At the GGA-PBEsol level, interstitial Mg in ZrSiO4 in I41/amd (in the lowest form on its migration path) (remark: not checked against measurements) shows a lowest principal value of the elastic dipole (positive if it expands the crystal) (charge +2, Fermi level at the valence band top) of 6.2 eV, a middle principal value of the elastic dipole (positive if it expands the crystal) (charge +2, Fermi level at the valence band top) of 9.2 eV and a highest principal value of the elastic dipole (positive if it expands the crystal) (charge +2, Fermi level at the valence band top) of 16.5 eV.
At the r2SCAN+rVV10 level, an O atom (in Cl3MoO; bonded to Mo) of reacted MoOCl4 (split into Cl3MoO (on Mo and O) and Cl (on Mo)) on 0.5 ML O(3-fold hollow)/Mo(110)-(2×1) (θ = 0.89 nm⁻²) (remark: other products may be lower) shows a bond length O-Mo of 1.65 Å and a height above the adsorbate-free surface's top heavy atom of 2.9 Å.